First-principles data

C on the Si site in beta-trisilicon tetranitride [P6_3/m] (lowest-energy configuration for each charge state) was studied in HSE06 hybrid DFT (remark: not checked against measurements), where its charge-state -2 relaxation volume, Fermi level pinned to the valence band edge equals -1.9 Å³, its relaxation volume in charge state -2 with the Fermi level at the conduction band minimum equals -6.3 Å³, its strain derivative of the defect formation energy, dE_f/dε, for biaxial tension in the (001) plane, q = -2, EF at the VBM equals 114 meV/%, its dE_f/dε for uniaxial stress ∥ [100] (ε > 0 in tension, q = -2, EF = E_VBM, min. over orientations) equals 6 meV/% and its max. dE_f/dε over orientations (uniaxial stress ∥ [100], tensile ε > 0, q = -2, EF = E_VBM) equals 77 meV/%.
Within one-shot HSE06 on r2SCAN+rVV10 orbitals and geometries, a Pca2_1 ZrO2 (101) slab in vacuum (8 cation layers) (c-axis polarization, 3 HCl added to each side of the slab, in-plane cell area 37 Å²) (remark: not checked against measurements) is found to have an E(parent bulk) − E(monoclinic P21/c bulk) of 62.4 meV per cation.
The reaction [C2H5O]* + RuCp2 → C5H5* + [C2H5O]Ru(C5H5) (RuCp2 = bis(cyclopentadienyl)ruthenium) at a full inhibitor layer of ethanol (bound by EtOH → C2H5O* + ½ H2; 6.7 per nm²), less one molecule per cell, on bare TiN(100) (1.78 nm² cell) was studied in optB88-vdW//r2SCAN+rVV10 (remark: not checked against measurements; a lower path may exist; from a constrained structure, not a true saddle; its electronic state is in doubt), where its activation barrier relative to the adsorbed state equals 4.74 eV.
Within r2SCAN-D4//ωB97X-D3(BJ), the gas-phase reaction MoOCl4 + HOSiH2OSiH2OH → MoO(OSiH2OSiH2OH)Cl3 + HCl (path: proton relay through the neighboring OH; second reactant: a molecular model of a pair of neighbouring silanols; surface modeled: silica) (remark: not checked against measurements; the direct proton transfer may be lower) is found to have an activation enthalpy ΔH‡ at 298 K for the singlet pathway from isolated reactants of -7.0 kJ/mol.
Within HSE06 on r2SCAN geometries, a Zn atom (bonded to 4 O at 1.93 to 2.09 Å) in amorphous InGaZnO_x (In/Ga/Zn molar ratio 2/1/1) (defect-free quenched configuration #2) (remark: such values missed their lab check; a learned potential made the glass) is found to have a zinc-67 quadrupolar coupling C_Q of 16.2 MHz.
The band of the C-H stretch of CH bonded to two C and Hf (the lower in wavenumber of 2 such; one mode per cell) at the reacting site after the step O-H* + Hf(MeCp)2Me(OMe) → O-Hf(MeCp)2(OMe)* + CH4 on hydroxylated α-Al2O3(0001) slab bearing 15.3 bridging OH per square nanometer of surface (computational cell 1.4 nm² in area) was studied in rev-vdW-DF2 (remark: not checked against measurements; the product may have lower forms), where its IR intensity per cell from the dynamic dipole normal to the surface equals 1.6 km/mol.
The reaction OH* + PhSH → SPh* + H2O (PhSH = benzenethiol) on a-HfO2 with an OH site density of 6.7 sites/nm² (1.19 nm² of surface per supercell) was studied in rev-vdW-DF2//r2SCAN+rVV10 (remark: r2SCAN+rVV10 missed its lab check on barriers; an approximate top, which may be no true saddle; one patch of a glass that a learned potential made), where its activation barrier relative to the adsorbed state equals 0.11 eV and its ΔE‡ relative to the separated reactants equals -0.79 eV.
An In atom (bonded to 5 O; 2.33 Å from the defect) at an O vacancy holding two H (charge +2; as one H on metal and a hydroxyl; the missing O was bonded to 3 Ga; nearest metals Ga at 1.6 Å, Ga at 2.1 Å, Ga at 2.7 Å, Ga at 2.9 Å and In at 3.4 Å) in amorphous InGaZnO4 (cooled at 3 K/ps) was studied in r2SCAN meta-GGA (remark: not checked against measurements; a learned potential made the glass; includes a lasting rearrangement of the glass; without the cell's charged background, about 0.2 eV higher per unit of positive charge; with the core hole its sign may differ), where its In 1s XPS binding energy shift (initial-state approximation) referenced to the mean of all In sites in the defect-free film equals 0.06 eV and its change in the atom's initial-state In 1s binding energy on introducing the defect equals 0.56 eV.
Within HSE06 on r2SCAN geometries, an O atom (neighbours Ga at 1.82 Å (which has 3 O), Ga at 1.91 Å (5 O), Zn at 1.94 Å (4 O); 3.12 Å from the defect) at an O vacancy (charge +1; the missing O was bonded to 1 In, 1 Ga and 1 Zn; nearest metals Ga at 1.9 Å, Zn at 2.3 Å, In at 2.5 Å, Ga at 3.2 Å and Zn at 3.2 Å) in amorphous InGaZnO_x (In/Ga/Zn molar ratio 1/2/1) (remark: a learned potential made the glass; this form is never the stable one in HSE06) is found to have a s-projected atomic spin population (PAW sphere) of 0.008 electrons and a p-electron spin moment of the atom within its PAW sphere of 0.038 electrons.
Pt_2/Gr (unreacted with the surface) was studied in rev-vdW-DF2 (remark: the same calculation in r2SCAN+rVV10 missed its lab check), where its energy of the heaped or upright form less the flat-lying form equals -0.16 eV.
Within r2SCAN+rVV10, one Ne atom in a-SiCN:H with 39 at.% H (modeled as Si36N22C28H54) (static, min.-energy site, 1 cell, d(center–nearest atom) = 2.33 Å in pristine glass, min. contact d(Ne···H) = 2.34 Å) (remark: the glass is a bond-switching model) is found to have a QTAIM charge of Ne of -0.02 e, a max. atomic displ. (host atoms) of 0.03 Å and an E_strain (glass) of 0.00 eV.
an adlayer of WCp on W(110) (slab area 1.78 × 10⁻¹⁴ cm² per cell) was studied in rev-vdW-DF2, where its Φ(θ = 2.8 nm⁻²) equals 3.69 eV, its layer-averaged Bader charge of the adsorbates at a surface density of 2.8 nm⁻² equals -0.10 e, its Φ(θ = 3.4 nm⁻²) equals 3.55 eV, its layer-averaged Bader charge of the adsorbates at a surface density of 3.4 nm⁻² equals -0.20 e, its Φ(θ = 3.9 nm⁻²) equals 3.50 eV and its layer-averaged Bader charge of the adsorbates at a surface density of 3.9 nm⁻² equals -0.33 e.
w-Al0.67Sc0.33N with 12.5% O on the anion sublattice and 4.17% compensating vacancies on the cation sublattice (zero stress, one Al30Sc16N42O6 special quasirandom structure (SQS)) was studied in r2SCAN meta-GGA, where its static dielectric constant in the c-plane, strain-clamped equals 9.09 and its ε∥(0) for E ∥ c at fixed strain equals 12.95.
An O atom (bonded to 2 In and 1 Ga; 3.23 Å from the defect) at an O vacancy (charge +2; the missing O was bonded to 2 In and 1 Zn; nearest metals Zn at 2.0 Å, In at 2.3 Å, In at 2.6 Å, Ga at 3.2 Å and Zn at 3.3 Å) in amorphous InGaZnO_x (In/Ga/Zn molar ratio 3/1/2) was studied in HSE06 on r2SCAN geometries (remark: such values missed their lab check; a learned potential made the glass), where its ¹⁷O quadrupolar coupling constant C_Q equals 5.87 MHz.
The band of the twist of BH2 bonded to Ge and Si (mixed with the wag of H bonded to B and Si; one mode per cell) at the reacting site after the step B2H6(g) → BH3* + BH3(g) (at the two atoms of one dimer (bare Si and bare Ge)) on otherwise H-covered Si(001)-2×1 (2.4 nm² cell) was studied in r2SCAN+rVV10 (remark: not checked against measurements; this method's intensities are noisy on Si and Ge, and weak ones by twofold or more; the product may have lower forms), where its IR intensity per cell from the dynamic dipole normal to the surface equals 0.0 km/mol.
Within DFT (PBEsol), the Σ3 (11-1)/(-1-15)[1-10] asymmetric tilt grain boundary in L12 Al3Sc (remark: not checked against measurements) is found to have a GBE (grain boundary energy) of 0.824 J/m².